Calculated properties

bare (0001) face of Ru, one impact of a neutral 35 eV Ar atom, launched straight down at a 0 K slab, toward a spot 0.1 Å from the highest Ru atom, on a line 0.10 Å from a top Ru and 1.48 Å from another Ru 2.0 Å below the top, depths counted down from the highest host atom, negative values lying above it | r2SCAN molecular dynamics (remark: one trajectory, not a mean) | substrate kinetic energy E_k at 34.6 fs 20.66 eV | substrate kinetic energy E_k at 44.6 fs 12.67 eV | substrate kinetic energy E_k at 54.3 fs 15.74 eV | substrate kinetic energy E_k at 63.9 fs 15.03 eV | substrate kinetic energy E_k at 104.9 fs 6.38 eV | substrate kinetic energy E_k at 649.8 fs 3.92 eV
mixed H/Cl-terminated Si(111) obtained by exchanging 5.2 H per nm² for Cl on the fully H-capped top Si atoms, one impact of a neutral 50 eV Ar atom, θ = 0°, impact point 0.1 Å from the uppermost Si atom, impact parameter 0.10 Å to an H at +1.5 Å and 0.10 Å to an Si at 0 Å relative to the top, T_s = 0 K, depth positive below the highest host atom, negative above | r2SCAN molecular dynamics (remark: one trajectory, not a mean) | substrate kinetic energy E_k at 432.4 fs 2.94 eV
initially bare TiN(100), after adding 8.4 Cl per nm², one impact of a neutral 50 eV Ar atom, impinging along the normal 0.1 Å from the top atom (Cl), path 0.10 Å from Cl raised 2.2 Å above the top and 0.10 Å from Ti at the top, 0 K substrate, depth positive below the host's top atom, negative above | r2SCAN molecular dynamics (remark: one trajectory, not a mean) | substrate kinetic energy E_k at 0.8 fs 0.00 eV | substrate kinetic energy E_k at 5 fs 0.00 eV | substrate kinetic energy E_k at 9.2 fs 0.01 eV | substrate kinetic energy E_k at 13.5 fs 0.38 eV | substrate kinetic energy E_k at 18.7 fs 9.86 eV | substrate kinetic energy E_k at 20 fs 16.81 eV
O/Mo(110) (2×1), θ = 0.5 ML, threefold-hollow adsorption, one impact of a neutral 50 eV Ar atom, impinging along the normal 0.1 Å from the top atom (O), path 0.10 Å from O raised 1.1 Å above the top and 1.65 Å from Mo at the top, 0 K substrate, depth positive below the host's top atom, negative above | r2SCAN molecular dynamics (remark: one trajectory, not a mean) | substrate kinetic energy E_k at 633.6 fs 10.08 eV
ML MoS2, one impact of a neutral 25 eV Xe atom, impinging along the normal 0.1 Å from the topmost Mo atom, passing 1.77 Å and 1.80 Å from top-layer S atoms, 0 K substrate, depth positive below the host's top atom, negative above | r2SCAN molecular dynamics (remark: one trajectory, not a mean) | substrate kinetic energy E_k at 1.3 fs 0.00 eV | substrate kinetic energy E_k at 11.6 fs 0.00 eV | substrate kinetic energy E_k at 22.4 fs 0.01 eV | substrate kinetic energy E_k at 33.5 fs 0.24 eV | substrate kinetic energy E_k at 46.4 fs 1.94 eV | substrate kinetic energy E_k at 69.2 fs 5.55 eV
Cl-covered Si0.5Ge0.5(100)(2×1) (two Cl per dimer, one on each atom), one impact of a neutral 50 eV Ar atom, incidence ⊥ surface, Cl 1.58 Å off the incident axis at height 1.9 Å, Si 1.82 Å off it at depth 2.5 Å, slab T = 0 K, depth from the top host atom (+ below, − above) | r2SCAN molecular dynamics (remark: one trajectory, not a mean) | substrate kinetic energy E_k at 0.8 fs 0.00 eV | substrate kinetic energy E_k at 5 fs 0.00 eV | substrate kinetic energy E_k at 9.2 fs 0.00 eV | substrate kinetic energy E_k at 13.5 fs 0.08 eV | substrate kinetic energy E_k at 17.9 fs 0.87 eV | substrate kinetic energy E_k at 22.6 fs 3.33 eV
fluorinated monoclinic HfO2(-111), with 18.3 F per nm², one impact of a neutral 35 eV Ar atom, incident along the normal, aimed at a point 0.1 Å from the highest atom, which is F, on a line that passes 0.08 Å from F 1.8 Å above the top and 0.69 Å from Hf at the top, slab at 0 K, depths below the host's highest atom, negative above it | r2SCAN molecular dynamics (remark: the total energy wasn't well conserved; one trajectory, not a mean) | substrate kinetic energy E_k at 1 fs 0.00 eV | substrate kinetic energy E_k at 6 fs 0.00 eV | substrate kinetic energy E_k at 11 fs 0.06 eV | substrate kinetic energy E_k at 16.6 fs 3.24 eV | substrate kinetic energy E_k at 19.4 fs 8.29 eV | substrate kinetic energy E_k at 42.1 fs 24.18 eV
initially bare W(110), after adding 7.1 Cl per nm², one impact of a neutral 25 eV Ar atom, incident along the normal, on a line that passes 1.48 Å from Cl 1.9 Å above the top and 0.57 Å from W at the top, slab at 0 K, depths below the host's highest atom, negative above it | r2SCAN molecular dynamics (remark: one trajectory, not a mean) | substrate kinetic energy E_k at 44 fs 6.87 eV | substrate kinetic energy E_k at 70.7 fs 12.78 eV | substrate kinetic energy E_k at 95.7 fs 9.68 eV | substrate kinetic energy E_k at 119.5 fs 8.00 eV | substrate kinetic energy E_k at 143.2 fs 6.16 eV | substrate kinetic energy E_k at 186 fs 7.64 eV
clean (0001) face of α-Al2O3, one impact of a neutral 25 eV Ar atom, incident along the normal, on a line that passes 0.74 Å from O 0.1 Å below the top and 1.36 Å from Al at the top, slab at 0 K, depths below the host's highest atom, negative above it | r2SCAN molecular dynamics (remark: the total energy wasn't well conserved; one trajectory, not a mean) | substrate kinetic energy E_k at 1.2 fs 0.00 eV | substrate kinetic energy E_k at 7.1 fs 0.00 eV | substrate kinetic energy E_k at 13 fs 0.00 eV | substrate kinetic energy E_k at 18.9 fs 0.17 eV | substrate kinetic energy E_k at 26.5 fs 4.00 eV | substrate kinetic energy E_k at 43.7 fs 8.99 eV
rearranged amorphous Si3N4 with F and NH, one impact of a neutral 35 eV Ar atom, perpendicular incidence, target point 0.1 Å from the highest Si, line 0.69 Å from F lying 0.6 Å above the top and 0.10 Å from Si lying 0.8 Å below the top, substrate at 0 K, depth zero at the host's highest atom and negative above it | r2SCAN molecular dynamics (remark: the total energy wasn't well conserved; one trajectory, not a mean; a learned potential made the glass) | substrate kinetic energy E_k at 33.1 fs 15.28 eV | substrate kinetic energy E_k at 48.8 fs 16.72 eV | substrate kinetic energy E_k at 84.1 fs 10.72 eV | substrate kinetic energy E_k at 99.6 fs 10.48 eV | substrate kinetic energy E_k at 115.3 fs 12.10 eV | substrate kinetic energy E_k at 145.9 fs 10.17 eV
α-cristobalite SiO2(101) at 4.9 single silanols nm⁻² after addition of HCl (2.5 nm⁻²), one impact of a neutral 50 eV Ar atom, incident along the normal, on a line that passes 1.64 Å from O 0.3 Å below the top and 1.97 Å from H at the top, slab at 0 K, depths below the host's highest atom, negative above it | r2SCAN molecular dynamics (remark: one trajectory, not a mean) | substrate kinetic energy E_k at 26.1 fs 1.22 eV | substrate kinetic energy E_k at 30.5 fs 2.94 eV | substrate kinetic energy E_k at 40.1 fs 12.88 eV | substrate kinetic energy E_k at 49.9 fs 20.92 eV | substrate kinetic energy E_k at 106.9 fs 15.73 eV | substrate kinetic energy E_k at 285.9 fs 11.11 eV